Calculated properties

According to r2SCAN meta-GGA, As1 Ti2 Zr1 in Cmcm, orthorhombic has an imaginary dielectric function ε2 (interband only) at 0.5 eV of 36, an imaginary dielectric function ε2 (interband only) at 0.75 eV of 39, an imaginary dielectric function ε2 (interband only) at 1 eV of 35, an imaginary dielectric function ε2 (interband only) at 1.25 eV of 29, an imaginary dielectric function ε2 (interband only) at 1.5 eV of 26 and an imaginary dielectric function ε2 (interband only) at 2 eV of 18.

At the r2SCAN meta-GGA level, La2 Pd1 Si1 in P21/m, monoclinic shows a La 5d electron count per atom (filled states) of 2.0, an occupied La 5d band centre relative to EF of -1.97 eV, a La 4f electron count per atom (filled states) of 0.2, an occupied La 4f band centre relative to EF of -1.61 eV, a Pd 4d electron count per atom (filled states) of 9.2 and an occupied Pd 4d band centre relative to EF of -3.43 eV.

According to r2SCAN+rVV10, LiRuBr6 in C2/m has an average QTAIM atomic volume of Li of 3.8 Å3, an average QTAIM atomic volume of Ru of 13.5 Å3 and an average QTAIM atomic volume of Br of 32.6 Å3.

According to r2SCAN meta-GGA, La4Ag in I4/mmm has an unscreened plasma frequency of 3.18 eV, a vF,rms of 3.99 ×10⁵ m/s, a resistivity–mean free path product (ρλ) of 20.8 ×10⁻¹⁶ Ω m², a minimum plasma frequency of 1.87 eV, a largest principal plasma frequency of 3.66 eV and a resistivity–mean free path product along the best axis of 15.9 ×10⁻¹⁶ Ω m².

At the HSE06 hybrid DFT level, Ba2 Ga1 Nb1 O6 in R-3m, rhombohedral shows a calculated bandgap energy of 4.63 eV.

According to r2SCAN meta-GGA, In1 S8 Ti5 in C2/m, monoclinic has an unscreened plasma frequency of 1.49 eV, a vF,rms of 2.07 ×10⁵ m/s, a resistivity–mean free path product (ρλ) of 48.4 ×10⁻¹⁶ Ω m², a minimum plasma frequency of 0.89 eV, a largest principal plasma frequency of 1.97 eV and a resistivity–mean free path product along the best axis of 29.6 ×10⁻¹⁶ Ω m².

According to r2SCAN meta-GGA, Sb1 Ti1 Zr1 in Pnma, orthorhombic has a Sb 5p electron count per atom (filled states) of 3.7 and an occupied Sb 5p band centre relative to EF of -3.87 eV.

According to r2SCAN meta-GGA, Ba6Nd2Ti4O17 in P63/mmc has a mh (∥ ab) of 1.7 m_0.